Relaxed structures from a DFT study of interstitial Fe in HfZrO4 (P21)

They can include metastable forms and reference structures, such as a clean host or a free molecule. Learned potentials proposed many of the starting structures, and made any amorphous part.

A periodic cell (FeHf16O64Zr16, charge +4, net moment 4 μB), relaxed in HSE06 with forces of up to 0.18 eV/Å left:
97
Lattice="-0.0046 0 10.5321 10.0993 0 5.2652 -0.0023 10.1551 5.266" pbc="T T T"
Zr 1.171 2.554 2.529
Zr 3.872 0.037 2.731
O 2.784 3.296 3.474
O 0.185 1.288 3.821
O 5.198 1.274 3.796
O 0.218 6.336 3.857
O 0.107 3.805 4.09
O 2.813 0.731 4.438
O 2.777 5.919 4.731
Hf 3.821 2.436 5.17
Hf 1.087 5.067 5.499
O 2.209 3.343 6.02
O 7.316 3.284 6.025
O 2.214 8.428 6.029
O 4.911 1.171 6.405
O 9.936 1.278 6.486
O 4.85 6.322 6.462
O 4.955 3.736 6.852
O 7.275 0.7 7.117
O 2.234 0.758 7.074
O 7.248 5.843 7.196
O 2.126 5.789 7.288
Zr 6.331 2.417 7.697
Zr 1.168 2.52 7.702
Zr 1.177 7.617 7.726
Zr 6.231 7.615 7.727
Zr 3.854 5.01 7.998
Zr 8.926 5.104 8.08
O 2.825 3.157 8.597
O 2.858 8.38 8.6
O 7.921 8.375 8.614
O 7.742 3.425 8.739
O 5.157 1.305 9.046
O 0.185 1.256 9.102
O 5.177 6.358 9.053
O 0.163 6.362 9.152
O 0.129 3.809 9.335
O 0.173 8.895 9.292
O 5.251 8.923 9.255
O 2.803 0.511 9.664
O 7.87 0.814 9.725
O 4.855 3.953 9.723
O 7.959 5.892 9.794
O 2.802 5.797 9.887
Hf 3.702 2.154 10.296
Hf 8.955 7.65 10.335
Hf 3.909 7.729 10.278
Hf 8.897 2.528 10.387
Hf 6.423 5.047 10.646
Hf 6.28 10.102 10.636
Hf 6.275 0.001 10.678
Hf 0.932 5.118 10.683
Hf 1.174 10.128 10.682
Fe 3.676 4.832 11.117
O 2.372 3.54 11.164
O 7.263 8.332 11.242
O 2.23 8.36 11.242
O 7.196 3.289 11.281
O 4.749 6.233 11.581
O 4.938 1.289 11.689
O 9.92 1.254 11.695
O 9.871 6.363 11.771
O 4.903 8.784 11.884
O 9.926 8.899 11.911
O 9.868 3.802 11.964
O 2.346 1.015 12.188
O 4.74 3.904 12.204
O 7.268 0.784 12.418
O 2.245 5.707 12.443
O 7.164 5.798 12.432
Zr 6.233 2.524 13.043
Zr 1.217 7.613 13.007
Zr 6.284 7.621 13.03
Zr 3.876 10.066 13.203
Zr 8.876 5.09 13.347
Zr 8.952 10.154 13.31
Zr 3.788 5.101 13.783
O 2.94 8.231 13.837
O 7.857 3.307 13.915
O 7.921 8.36 13.878
O 5.256 6.373 14.441
O 0.221 8.876 14.547
O 5.268 8.926 14.55
O 5.146 3.796 14.787
O 7.911 0.751 15.038
O 7.909 5.84 15.094
Hf 8.908 2.494 15.606
Hf 8.91 7.652 15.638
Hf 3.907 7.703 15.674
Hf 6.275 5.065 16.037
Hf 1.111 10.122 15.951
O 7.261 8.41 16.513
O 9.876 6.373 17.051
O 9.973 3.808 17.229
O 4.878 8.905 17.183
O 9.954 8.878 17.191
Zr 8.925 10.142 18.544

A periodic cell (FeHf16O64Zr16), relaxed in HSE06 with forces of up to 0.26 eV/Å left:
97
Lattice="-0.0046 0 10.5321 10.0993 0 5.2652 -0.0023 10.1551 5.266" pbc="T T T"
O 2.192 0.79 1.902
Zr 1.183 2.568 2.463
Zr 3.866 0.047 2.782
O 2.874 3.244 3.384
O 0.209 1.279 3.841
O 5.232 1.282 3.847
O 0.173 6.35 3.864
O 0.207 3.818 4.057
O 2.877 0.717 4.569
O 7.915 0.733 4.553
O 2.828 5.857 4.618
Hf 3.877 2.519 5.143
Hf 1.178 0.002 5.436
Hf 1.159 5.077 5.472
O 2.173 3.267 5.973
O 7.252 3.276 5.966
O 2.193 8.372 6.002
O 4.884 1.251 6.47
O 9.93 1.286 6.468
O 4.853 6.363 6.509
O 4.853 3.809 6.676
O 2.178 0.731 7.181
O 7.254 0.687 7.172
O 2.159 5.781 7.221
O 7.207 5.79 7.21
Zr 1.175 2.536 7.722
Zr 6.269 2.523 7.69
Zr 1.192 7.601 7.749
Zr 6.216 7.62 7.741
Zr 8.939 0.004 8.062
Zr 8.899 5.078 8.091
Zr 3.865 5.032 8.18
O 2.9 3.215 8.572
O 8.003 3.211 8.574
O 7.922 8.337 8.607
O 2.861 8.403 8.607
O 5.243 1.231 9.093
O 0.175 1.268 9.111
O 0.099 6.358 9.105
O 5.204 6.374 9.135
O 5.444 3.709 9.197
O 0.164 3.807 9.303
O 0.175 8.883 9.334
O 5.243 8.912 9.307
O 2.85 0.735 9.811
O 7.929 0.719 9.826
O 7.889 5.813 9.813
O 2.679 5.989 9.788
Hf 3.944 2.542 10.285
Hf 3.864 7.704 10.34
Hf 8.926 2.537 10.354
Hf 8.915 7.61 10.357
Hf 1.182 -0.001 10.702
Hf 6.229 0.001 10.691
Hf 6.172 5.038 10.664
Hf 1.003 5.112 10.68
Hf 6.244 10.145 10.699
O 7.251 3.266 11.24
O 2.243 3.391 11.196
Fe 3.511 4.917 11.154
O 7.23 8.337 11.236
O 2.194 8.384 11.272
O 4.88 1.282 11.727
O 9.916 1.273 11.736
O 4.775 6.339 11.703
O 9.888 6.348 11.747
O 9.904 3.811 11.945
O 4.872 8.88 11.943
O 4.866 3.823 11.984
O 9.927 8.885 11.958
O 7.169 5.795 12.444
O 7.225 0.719 12.457
O 2.142 5.785 12.465
Zr 6.231 2.534 12.998
Zr 1.183 7.62 13.01
Zr 6.227 7.61 13
Zr 8.861 5.078 13.311
Zr 3.854 10.143 13.338
Zr 3.854 5.058 13.517
O 7.913 3.248 13.869
O 2.869 8.332 13.896
O 7.895 8.34 13.87
O 5.246 6.362 14.441
O 5.24 3.796 14.636
O 0.182 8.887 14.597
O 5.229 8.881 14.594
O 7.888 5.803 15.095
Hf 8.91 2.525 15.615
Hf 8.885 7.631 15.623
Hf 3.881 7.638 15.672
Hf 6.207 5.089 16.008
O 7.218 8.35 16.51
O 9.845 6.374 17.028
O 9.909 3.819 17.192
O 4.863 8.906 17.217
O 9.918 8.892 17.214
Zr 8.915 10.15 18.589

A periodic cell (FeHf16O64Zr16, net moment 2 μB), relaxed in HSE06 with forces of up to 0.11 eV/Å left:
97
Lattice="-0.0046 0 10.5321 10.0993 0 5.2652 -0.0023 10.1551 5.266" pbc="T T T"
O 2.195 0.78 1.906
Zr 1.185 2.567 2.457
Zr 3.871 0.05 2.786
O 2.88 3.259 3.368
O 0.208 1.273 3.84
O 5.236 1.287 3.849
O 0.176 6.35 3.862
O 0.206 3.819 4.053
O 2.879 0.727 4.57
O 7.914 0.734 4.551
O 2.833 5.853 4.596
Hf 3.879 2.53 5.133
Hf 1.18 0.006 5.434
Hf 1.162 5.076 5.465
O 2.175 3.267 5.97
O 7.247 3.274 5.968
O 2.197 8.366 6.005
O 4.884 1.262 6.47
O 9.924 1.282 6.47
O 4.86 6.366 6.51
O 4.856 3.806 6.673
O 2.179 0.733 7.181
O 7.253 0.694 7.177
O 2.163 5.781 7.197
O 7.2 5.786 7.219
Zr 1.172 2.533 7.718
Zr 6.262 2.528 7.701
Zr 1.207 7.588 7.758
Zr 6.213 7.615 7.751
Zr 8.94 0.003 8.063
Zr 8.893 5.079 8.1
Zr 3.864 5.02 8.162
O 2.896 3.201 8.572
O 7.998 3.216 8.579
O 7.922 8.336 8.613
O 2.866 8.42 8.612
O 5.238 1.222 9.093
O 0.177 1.266 9.112
O 0.089 6.354 9.11
O 5.439 3.704 9.221
O 5.2 6.369 9.158
O 0.159 3.807 9.308
O 0.179 8.881 9.341
O 5.247 8.917 9.313
O 2.641 6.025 9.73
O 2.848 0.713 9.81
O 7.928 0.719 9.827
O 7.897 5.816 9.822
Hf 3.927 2.5 10.286
Hf 3.869 7.724 10.344
Hf 8.934 2.535 10.35
Hf 8.92 7.613 10.367
Hf 6.201 5.043 10.68
Hf 0.958 5.114 10.692
Hf 6.245 10.153 10.705
Fe 3.488 4.928 11.033
O 2.188 3.312 11.207
O 7.271 3.272 11.246
O 7.234 8.344 11.243
O 2.199 8.391 11.277
O 4.885 1.277 11.727
O 9.918 1.271 11.734
O 9.895 6.347 11.746
O 4.811 6.374 11.76
O 9.91 3.811 11.945
O 4.87 8.894 11.939
O 4.897 3.82 11.97
O 9.934 8.878 11.968
O 2.138 5.791 12.442
O 7.183 5.803 12.448
O 7.23 0.719 12.454
Zr 6.241 2.532 12.997
Zr 1.182 7.62 13.014
Zr 6.22 7.619 13.004
Zr 8.863 5.077 13.307
Zr 3.851 10.14 13.332
Zr 3.869 5.072 13.504
O 7.914 3.252 13.873
O 2.869 8.328 13.893
O 7.9 8.346 13.878
O 5.249 6.36 14.441
O 5.238 3.808 14.624
O 0.181 8.888 14.604
O 5.225 8.878 14.596
O 7.89 5.8 15.101
Hf 8.906 2.519 15.618
Hf 8.879 7.636 15.62
Hf 3.881 7.631 15.672
Hf 6.207 5.087 16.008
Hf 1.174 10.149 15.979
Hf 6.23 10.148 15.959
O 7.217 8.347 16.519
O 9.833 6.38 17.034
O 9.889 3.825 17.194
O 4.863 8.902 17.222
O 9.92 8.892 17.217
Zr 8.918 10.147 18.591

A periodic cell (FeHf16O64Zr16, charge +1, net moment 1 μB), relaxed in HSE06 with forces of up to 0.16 eV/Å left:
97
Lattice="-0.0046 0 10.5321 10.0993 0 5.2652 -0.0023 10.1551 5.266" pbc="T T T"
O 2.157 0.735 1.954
Zr 1.181 2.554 2.503
Zr 3.855 0.027 2.814
O 2.883 3.292 3.336
O 0.164 1.286 3.831
O 5.226 1.301 3.858
O 0.166 6.374 3.858
O 0.19 3.831 4.059
O 2.844 5.872 4.545
O 2.849 0.781 4.559
O 7.877 0.773 4.553
Hf 3.894 2.57 5.087
Hf 6.207 0.024 5.444
Hf 1.157 5.136 5.416
O 2.215 3.353 5.925
O 7.223 3.328 5.99
O 2.195 8.347 6.02
O 4.851 1.304 6.485
O 9.886 1.272 6.463
O 4.84 6.378 6.489
O 4.857 3.839 6.69
O 2.174 0.738 7.152
O 7.21 0.761 7.183
O 2.152 5.807 7.195
O 7.212 5.832 7.198
Zr 1.174 2.542 7.53
Zr 6.224 2.576 7.732
Zr 1.175 7.615 7.769
Zr 6.212 7.641 7.757
Zr 3.854 0.049 8.071
Zr 8.889 0.027 8.067
Zr 3.841 5.104 8.074
Zr 8.912 5.102 8.059
O 2.872 3.256 8.626
O 7.927 3.281 8.595
O 2.85 8.378 8.638
O 7.9 8.372 8.623
O 0.146 1.3 9.06
O 5.219 1.308 9.135
O 0.159 6.351 9.14
O 5.208 6.377 9.131
O 5.273 3.859 9.316
O 0.157 8.891 9.337
O 5.215 8.916 9.342
O 0.212 3.8 9.404
O 7.887 0.76 9.814
O 7.906 5.839 9.824
O 2.834 5.859 9.818
O 2.786 0.859 9.882
Fe 1.485 2.363 9.905
Hf 8.896 2.567 10.339
Hf 4.019 2.598 10.402
Hf 3.858 7.639 10.374
Hf 8.893 7.629 10.378
Hf 6.232 0.013 10.717
Hf 6.237 5.126 10.715
Hf 1.161 5.168 10.747
Hf 1.173 10.143 10.667
O 7.229 3.3 11.24
O 2.315 3.417 11.3
O 2.17 8.361 11.254
O 7.22 8.386 11.256
O 9.906 1.276 11.672
O 4.875 1.295 11.761
O 4.858 6.38 11.753
O 9.9 6.376 11.752
O 9.879 3.848 11.909
O 4.911 3.852 11.964
O 4.841 8.928 11.972
O 9.91 8.887 11.984
O 7.233 0.755 12.455
O 7.234 5.842 12.463
O 2.171 5.874 12.471
Zr 6.245 2.566 13.017
Zr 1.169 7.667 13.029
Zr 6.212 7.659 13.014
Zr 8.9 0.012 13.326
Zr 3.854 5.112 13.335
Zr 8.896 5.104 13.336
O 7.931 3.297 13.885
O 2.832 8.44 13.923
O 7.895 8.369 13.895
O 5.213 6.387 14.393
O 5.239 3.846 14.595
O 0.147 8.9 14.616
O 5.211 8.931 14.601
O 7.888 5.84 15.095
Hf 3.867 7.644 15.639
Hf 8.89 7.635 15.641
Hf 8.84 2.543 15.658
Hf 6.201 5.122 15.984
Hf 1.147 10.077 16.036
O 7.224 8.382 16.525
O 9.885 6.387 17.029
O 9.953 3.833 17.236
O 4.858 8.915 17.228
O 9.911 8.913 17.23

A periodic cell (FeHf16O64Zr16, charge +1, net moment 3 μB), relaxed in HSE06 with forces of up to 0.15 eV/Å left:
97
Lattice="-0.0046 0 10.5321 10.0993 0 5.2652 -0.0023 10.1551 5.266" pbc="T T T"
O 2.173 0.736 1.945
Zr 1.188 2.558 2.517
Zr 3.859 0.026 2.813
O 2.877 3.3 3.367
O 0.158 1.284 3.813
O 5.219 1.301 3.858
O 0.168 6.369 3.857
O 0.19 3.83 4.06
O 7.856 0.774 4.54
O 2.845 5.862 4.548
O 2.845 0.783 4.559
Hf 3.891 2.569 5.096
Hf 6.2 0.018 5.445
Hf 1.159 5.129 5.423
O 2.211 3.343 5.954
O 7.221 3.331 5.986
O 2.198 8.315 6.027
O 9.946 1.292 6.402
O 4.86 1.301 6.487
O 4.844 6.375 6.484
O 4.851 3.836 6.694
O 2.174 0.752 7.163
O 7.237 0.778 7.168
O 2.15 5.799 7.207
O 7.214 5.831 7.196
Zr 1.157 2.549 7.559
Zr 6.228 2.579 7.727
Zr 1.179 7.611 7.782
Zr 6.207 7.638 7.753
Zr 3.851 0.047 8.078
Zr 8.897 0.023 8.061
Zr 3.839 5.1 8.077
Zr 8.915 5.102 8.054
O 7.933 3.282 8.585
O 2.85 8.384 8.641
O 7.894 8.366 8.625
O 2.848 3.261 8.672
O 0.102 1.304 9.024
O 5.233 1.31 9.132
O 0.16 6.367 9.147
O 5.207 6.376 9.128
O 5.275 3.863 9.313
O 0.159 8.901 9.336
O 5.215 8.913 9.344
O 0.175 3.836 9.36
O 7.891 0.756 9.81
O 7.905 5.835 9.82
O 2.83 5.866 9.818
O 2.827 0.787 9.864
Fe 1.453 2.344 10.067
Hf 8.894 2.564 10.338
Hf 4.047 2.601 10.39
Hf 3.86 7.64 10.378
Hf 8.888 7.62 10.374
Hf 6.23 0.009 10.713
Hf 6.237 5.127 10.719
Hf 1.154 5.19 10.744
Hf 1.174 10.151 10.674
O 7.226 3.297 11.23
O 2.173 8.371 11.257
O 7.225 8.387 11.257
O 2.345 3.448 11.362
O 9.915 1.287 11.66
O 4.878 1.296 11.755
O 4.854 6.377 11.75
O 9.902 6.376 11.754
O 9.876 3.846 11.911
O 4.912 3.848 11.963
O 4.845 8.919 11.971
O 9.916 8.887 11.983
O 7.23 0.763 12.444
O 7.231 5.847 12.454
O 2.167 5.889 12.469
Zr 6.238 2.565 13.017
Zr 1.165 7.671 13.026
Zr 6.212 7.655 13.011
Zr 8.885 0.006 13.314
Zr 3.845 5.106 13.334
Zr 8.905 5.11 13.337
O 7.911 3.31 13.873
O 2.829 8.427 13.925
O 7.896 8.38 13.891
O 5.208 6.383 14.388
O 5.232 3.846 14.599
O 0.141 8.896 14.613
O 5.217 8.926 14.596
O 7.882 5.854 15.088
Hf 8.823 2.538 15.619
Hf 3.879 7.637 15.633
Hf 8.889 7.647 15.636
Hf 6.202 5.122 15.978
Hf 1.172 10.026 16.023
O 7.226 8.386 16.526
O 9.882 6.393 17.026
O 9.963 3.837 17.224
O 4.854 8.912 17.226
O 9.906 8.918 17.225

A periodic cell (FeHf16O64Zr16, charge +3, net moment 3 μB), relaxed in HSE06 with forces of up to 0.14 eV/Å left:
97
Lattice="-0.0046 0 10.5321 10.0993 0 5.2652 -0.0023 10.1551 5.266" pbc="T T T"
O 0.101 1.395 0.877
O 2.202 0.664 1.956
Zr 1.182 2.514 2.516
Zr 3.872 0.016 2.835
O 2.902 3.281 3.276
O 0.099 1.24 3.704
O 5.253 1.297 3.848
O 0.166 6.388 3.886
O 0.187 3.816 4.077
O 2.84 0.813 4.539
O 7.898 0.768 4.531
Hf 3.922 2.565 5.058
Hf 6.216 0.019 5.431
Hf 1.137 5.165 5.41
O 2.231 3.375 5.852
O 7.19 3.357 6
O 2.227 8.196 6.117
O 4.898 1.298 6.463
O 4.827 6.367 6.519
O 4.835 3.832 6.682
O 2.22 0.769 7.104
O 7.337 0.865 7.102
O 2.11 5.74 7.23
O 7.219 5.85 7.197
Zr 1.213 2.568 7.394
Zr 6.215 2.587 7.726
Zr 6.214 7.632 7.783
Zr 1.167 7.561 7.855
Zr 3.857 0.046 8.031
Zr 3.825 5.097 8.071
Zr 8.916 5.101 8.073
O 2.838 3.231 8.622
O 7.901 3.315 8.598
O 7.882 8.401 8.648
O 2.82 8.393 8.706
O 0.171 1.398 8.866
O 5.164 1.299 9.119
O 5.193 6.371 9.147
O 0.14 6.294 9.183
O 5.276 3.865 9.295
O 0.135 8.834 9.391
O 5.216 8.903 9.368
O 0.273 3.747 9.476
O 7.836 0.768 9.79
O 2.814 5.861 9.827
O 7.889 5.877 9.83
O 2.658 0.999 9.898
Fe 1.369 2.332 9.95
Hf 8.87 2.558 10.308
Hf 4.082 2.623 10.388
Hf 3.858 7.624 10.389
Hf 8.868 7.638 10.39
Hf 1.205 10.101 10.642
Hf 6.231 5.14 10.707
Hf 1.14 5.208 10.785
O 2.262 3.326 11.205
O 7.228 3.323 11.241
O 2.207 8.371 11.338
O 7.248 8.434 11.321
O 9.971 1.283 11.551
O 4.888 1.301 11.74
O 4.862 6.387 11.776
O 9.875 6.398 11.783
O 4.881 3.856 11.93
O 9.879 3.853 11.913
O 4.843 8.933 11.987
O 9.956 8.922 12.028
O 7.259 0.792 12.431
O 2.178 5.872 12.478
O 7.219 5.85 12.465
Zr 6.247 2.578 12.995
Zr 6.189 7.651 13.027
Zr 1.165 7.679 13.064
Zr 8.903 0.019 13.298
Zr 3.857 5.107 13.349
Zr 8.862 5.111 13.32
Zr 8.822 10.089 13.369
O 7.947 3.3 13.894
O 7.872 8.354 13.941
O 2.731 8.588 14.086
O 5.21 6.389 14.419
O 5.251 3.852 14.574
O 0.112 8.929 14.646
O 5.205 8.926 14.593
O 7.877 5.829 15.1
O 2.833 5.891 15.065
Hf 8.734 2.517 15.658
Hf 3.915 7.613 15.651
Hf 8.863 7.606 15.693
Hf 6.189 5.131 15.999
Hf 6.221 10.149 15.997
Hf 1.282 9.849 16.065
O 7.224 8.397 16.558
O 9.884 6.406 17.071
O 4.849 8.905 17.236
O 9.961 3.846 17.276
O 9.93 8.918 17.266

A periodic cell (FeHf16O64Zr16, charge +2), relaxed in DD-RSH-CAM with forces of up to 0.11 eV/Å left:
97
Lattice="-0.0046 0 10.5321 10.0993 0 5.2652 -0.0023 10.1551 5.266" pbc="T T T"
O 2.226 0.702 1.954
Zr 1.194 2.528 2.482
Zr 3.871 0.003 2.833
O 2.881 3.299 3.319
O 0.042 1.266 3.613
O 5.234 1.284 3.839
O 0.153 6.382 3.877
O 0.171 3.821 4.082
O 2.825 0.818 4.527
O 7.892 0.797 4.527
O 2.819 5.891 4.532
Hf 3.902 2.548 5.076
Hf 6.238 0.013 5.436
Hf 1.141 5.148 5.417
O 2.247 3.392 5.897
O 7.215 3.361 6.014
O 2.245 8.263 6.108
O 4.916 1.287 6.455
O 4.842 6.349 6.501
O 4.84 3.814 6.725
O 2.246 0.764 7.094
O 7.344 0.872 7.11
O 2.135 5.792 7.217
O 7.24 5.874 7.184
Zr 1.177 2.53 7.413
Zr 6.216 2.572 7.736
Zr 1.168 7.594 7.83
Zr 6.226 7.618 7.791
Zr 3.857 0.031 8.057
Zr 3.813 5.088 8.077
Zr 8.915 5.103 8.075
O 7.859 3.36 8.624
O 2.712 3.208 8.682
O 2.803 8.415 8.72
O 7.868 8.42 8.68
O 0.124 1.385 8.804
O 5.179 1.294 9.104
O 5.173 6.356 9.116
O 0.137 6.336 9.161
O 5.194 3.847 9.329
O 0.113 8.855 9.401
O 5.21 8.89 9.392
O 0.162 3.818 9.471
O 7.82 0.774 9.788
O 2.805 5.865 9.814
O 7.866 5.904 9.821
O 2.756 0.899 9.877
Fe 1.388 2.349 9.913
Hf 8.87 2.548 10.29
Hf 4.012 2.574 10.416
Hf 3.861 7.606 10.394
Hf 8.879 7.642 10.394
Hf 1.229 10.074 10.649
Hf 6.239 5.097 10.708
Hf 1.145 5.165 10.765
O 7.234 3.315 11.24
O 0.202 1.488 11.3
O 2.282 3.372 11.254
O 2.217 8.367 11.33
O 7.283 8.456 11.352
O 10.002 1.279 11.485
O 4.901 1.278 11.741
O 4.883 6.363 11.748
O 9.901 6.414 11.77
O 9.881 3.854 11.917
O 4.897 3.828 11.97
O 4.868 8.909 12.008
O 9.971 8.969 12.036
O 7.277 0.807 12.425
O 2.192 5.882 12.471
O 7.243 5.855 12.451
Zr 6.245 2.558 13.005
Zr 6.188 7.616 13.027
Zr 1.178 7.656 13.065
Zr 8.901 0.01 13.305
Zr 3.843 5.082 13.345
Zr 8.889 5.106 13.339
Zr 8.786 10.055 13.385
O 7.891 3.341 13.89
O 7.842 8.347 13.973
O 2.766 8.522 14.028
O 5.192 6.367 14.397
O 5.221 3.839 14.616
O 5.199 8.909 14.628
O 0.127 8.924 14.658
O 7.866 5.844 15.097
Hf 8.785 2.562 15.617
Hf 3.896 7.598 15.655
Hf 8.871 7.596 15.702
Hf 6.2 5.106 15.996
Hf 1.295 9.94 16.032
Hf 6.223 10.136 16.004
O 7.252 8.412 16.589
O 9.904 6.393 17.054
O 9.948 3.853 17.296
O 4.875 8.887 17.27
O 9.949 8.911 17.285

A periodic cell (FeHf16O64Zr16, charge +2, net moment 4 μB), relaxed in DD-RSH-CAM with forces of up to 0.16 eV/Å left:
97
Lattice="-0.0046 0 10.5321 10.0993 0 5.2652 -0.0023 10.1551 5.266" pbc="T T T"
O 0.131 1.416 0.828
O 2.227 0.701 1.948
Zr 1.189 2.523 2.484
Zr 3.871 0.005 2.835
O 2.881 3.292 3.322
O 0.046 1.272 3.621
O 5.228 1.287 3.836
O 0.154 6.381 3.88
O 0.174 3.823 4.079
O 2.826 0.823 4.528
O 7.856 0.787 4.522
O 2.823 5.884 4.531
Hf 3.906 2.555 5.074
Hf 6.22 0.009 5.443
Hf 1.141 5.15 5.417
O 2.24 3.39 5.888
O 7.217 3.36 6.005
O 2.25 8.236 6.119
O 4.903 1.288 6.46
O 4.846 6.349 6.498
O 4.853 3.819 6.713
O 2.231 0.764 7.105
O 7.334 0.872 7.106
O 2.133 5.779 7.221
O 7.238 5.868 7.184
Zr 1.176 2.529 7.388
Zr 6.22 2.575 7.729
Zr 1.175 7.574 7.847
Zr 6.219 7.614 7.789
Zr 3.852 0.035 8.069
Zr 3.815 5.076 8.074
Zr 8.916 5.098 8.069
O 2.8 3.229 8.63
O 7.871 3.353 8.611
O 2.8 8.424 8.725
O 7.863 8.403 8.684
O 0.044 1.398 8.782
O 5.185 1.303 9.109
O 5.175 6.358 9.121
O 0.14 6.349 9.178
O 5.237 3.854 9.329
O 0.113 8.864 9.399
O 5.206 8.892 9.391
O 0.143 3.849 9.453
O 7.825 0.774 9.78
O 2.799 5.876 9.813
O 7.877 5.896 9.821
O 2.759 0.867 9.867
Fe 1.404 2.347 9.929
Hf 8.871 2.547 10.283
Hf 4.056 2.597 10.41
Hf 3.861 7.606 10.395
Hf 8.876 7.633 10.402
Hf 1.234 10.07 10.642
Hf 6.253 5.109 10.716
Hf 1.14 5.198 10.779
O 7.241 3.318 11.24
O 2.321 3.425 11.285
O 2.214 8.366 11.335
O 7.279 8.454 11.351
O 10.013 1.283 11.467
O 4.9 1.288 11.734
O 4.881 6.365 11.75
O 9.9 6.399 11.779
O 9.883 3.848 11.914
O 4.914 3.833 11.963
O 4.859 8.909 12.015
O 9.98 8.933 12.044
O 7.269 0.814 12.414
O 2.185 5.904 12.477
O 7.247 5.858 12.457
Zr 6.248 2.563 13.006
Zr 6.196 7.617 13.03
Zr 1.17 7.667 13.072
Zr 3.833 5.075 13.336
Zr 8.901 5.099 13.353
Zr 8.802 10.074 13.365
O 7.887 3.34 13.894
O 7.847 8.365 13.967
O 2.759 8.52 14.042
O 5.188 6.366 14.391
O 5.221 3.84 14.607
O 5.199 8.91 14.624
O 0.123 8.923 14.668
O 7.864 5.859 15.095
Hf 8.763 2.53 15.614
Hf 3.905 7.59 15.649
Hf 8.867 7.612 15.697
Hf 6.201 5.108 15.989
Hf 6.223 10.14 15.997
Hf 1.297 9.885 16.064
O 7.253 8.423 16.595
O 9.894 6.403 17.061
O 9.962 3.847 17.288
O 4.871 8.892 17.264
O 9.948 8.918 17.283
Zr 8.872 10.153 18.563

A periodic cell (FeHf16O64Zr16, charge -1, net moment 1 μB), relaxed in DD-RSH-CAM with forces of up to 0.15 eV/Å left:
97
Lattice="-0.0046 0 10.5321 10.0993 0 5.2652 -0.0023 10.1551 5.266" pbc="T T T"
O 2.194 0.715 1.894
Zr 1.047 2.517 2.521
O 2.713 3.562 3.49
O 0.174 6.327 3.808
O 0.156 1.221 3.902
O 5.395 1.176 3.97
O 0.091 3.815 4.122
O 2.849 0.727 4.594
O 7.963 0.715 4.573
Hf 3.889 2.489 5.02
Hf 1.226 5.033 5.408
O 2.218 3.268 5.993
O 7.255 3.281 5.981
O 2.233 8.401 6.003
O 4.867 1.275 6.474
O 9.885 1.252 6.484
O 4.891 6.36 6.456
O 4.898 3.824 6.672
O 2.177 0.732 7.19
O 7.245 0.732 7.191
O 2.207 5.819 7.161
O 7.247 5.815 7.177
Zr 1.186 2.53 7.722
Zr 6.237 2.545 7.703
Zr 1.197 7.597 7.73
Zr 6.256 7.607 7.75
Zr 3.89 5.093 8.021
Zr 8.907 5.064 8.066
Zr 3.913 10.108 8.14
O 2.864 3.312 8.571
O 7.908 3.261 8.614
O 7.93 8.346 8.624
O 2.838 8.317 8.655
O 0.191 1.271 9.121
O 5.231 1.269 9.066
O 0.172 6.331 9.086
O 5.221 6.335 9.093
O 0.199 3.801 9.331
O 5.271 3.824 9.276
O 5.238 8.834 9.373
O 0.176 8.864 9.355
O 7.888 0.745 9.813
O 2.854 0.76 9.775
O 2.862 5.807 9.801
O 7.885 5.835 9.804
Hf 3.894 2.535 10.185
Hf 8.887 2.521 10.392
Hf 3.86 7.581 10.368
Hf 8.947 7.59 10.366
Hf 1.193 0.009 10.72
Hf 1.198 5.053 10.709
Hf 6.233 5.065 10.708
Hf 1.171 10.138 10.722
Hf 6.261 10.137 10.73
O 2.209 3.279 11.231
O 7.242 3.305 11.265
O 7.296 8.345 11.268
O 2.223 8.378 11.274
O 4.914 1.279 11.686
O 9.96 6.324 11.694
O 4.908 6.368 11.729
O 9.918 1.27 11.751
O 4.83 3.837 11.916
O 9.942 3.796 11.976
O 4.912 8.884 11.975
O 9.95 8.873 11.976
O 7.268 0.719 12.447
O 7.257 5.821 12.445
O 2.227 5.867 12.416
Fe 3.492 2.367 12.647
Zr 6.2 2.504 13.026
Zr 1.201 7.616 13.013
Zr 6.264 7.617 12.999
Zr 8.918 5.05 13.333
Zr 8.914 10.136 13.339
Zr 3.872 10.153 13.297
Zr 3.873 5.163 13.371
O 7.917 3.3 13.921
O 2.883 8.37 13.883
O 7.92 8.356 13.895
O 5.245 6.379 14.387
O 5.223 3.845 14.599
O 0.194 8.873 14.622
O 5.236 8.908 14.606
O 7.906 5.832 15.082
O 2.838 5.941 15.088
Hf 8.923 2.534 15.619
Hf 8.936 7.59 15.636
Hf 3.884 7.656 15.647
Hf 6.231 5.07 15.96
Hf 6.25 10.131 15.977
O 7.275 8.356 16.522
O 9.951 6.357 16.986
O 9.893 3.842 17.183
O 4.921 8.881 17.237
O 9.948 8.884 17.248
Zr 8.923 10.153 18.621
